First-principles data

1. Sc3RuIr2Al3 [P-62m]: LAK (remark: doubtful) density of states within about 0.2 eV of the Fermi energy 0.720 states/eV per atom
2. Cu5AuSn2 [Amm2], -2.25% biaxial strain in the (001) plane, other dimensions held: DFT (r2SCAN) density of states within about 0.2 eV of the Fermi energy 0.238 states/eV per atom, E_strain 15.10 meV per atom, avg. in-plane stress (+ = tension) -7.270 GPa
3. TaIr3Al2 [P4/mmm], at 5 GPa: DFT (r2SCAN) density of states within about 0.2 eV of the Fermi energy 0.249 states/eV per atom, VRH shear modulus G 156.5 GPa, Hill Young's modulus E_H 398.1 GPa, elastic stiffness coefficient c11 516.8 GPa, elastic stiffness coefficient c12 160.0 GPa, elastic stiffness coefficient c13 200.2 GPa
4. BaCu4As2 [R-3m], biaxial ε_∥ = -1.6%, (0001) plane: DFT (LDA) density of states within about 0.2 eV of the Fermi energy 0.293 states/eV per atom
5. Ag7Cu [Fm-3m]: WC density of states within about 0.2 eV of the Fermi energy 0.293 states/eV per atom
6. Cd5S3SeTe [R3m], under an applied pressure of 8 GPa: rSCAN density of states within about 0.2 eV of the Fermi energy 0.101 states/eV per atom
7. ScAg5As [P4/mmm]: DFT (PBEsol) density of states within about 0.2 eV of the Fermi energy 0.535 states/eV per atom, VRH shear modulus G 22.94 GPa, Hill Young's modulus E_H 63.70 GPa, elastic stiffness coefficient c11 119.2 GPa, elastic stiffness coefficient c12 75.45 GPa, elastic stiffness coefficient c13 88.45 GPa
8. MgSc3Se [Cmcm]: DFT (r2SCAN) (remark: doubtful: the average over energy may be far from the value at the Fermi level itself, and can even change the other way) density of states within about 0.2 eV of the Fermi energy 0.810 states/eV per atom
9. IrCo4Ni2 [R3m], biaxial ε_∥ = -2%, (0001) plane: DFT (PBEsol) density of states within about 0.2 eV of the Fermi energy 1.188 states/eV per atom, spin polarization around the Fermi energy -41.54 %, highest spin magnetic moment among all atomic sites 1.655 μB, E_strain 17.28 meV per atom, avg. in-plane stress (+ = tension) -12.70 GPa
10. NiAs-type MoN [P63/mmc], shear strain of +5.4% between the [11-20] and [1-100] directions: DFT (LDA) density of states within about 0.2 eV of the Fermi energy 0.468 states/eV per atom, average electron speed at the Fermi level 6.896 10⁵ m/s, E_strain 17.50 meV per atom, shear stress σ_s 10.91 GPa
11. ZrVS2Se2 [P-3m1]: rev-vdW-DF2 (remark: doubtful: the average over energy may be far from the value at the Fermi level itself, and can even change the other way) density of states within about 0.2 eV of the Fermi energy 0.345 states/eV per atom
12. MgGa2 [I4/mmm]: SCAN density of states within about 0.2 eV of the Fermi energy 0.354 states/eV per atom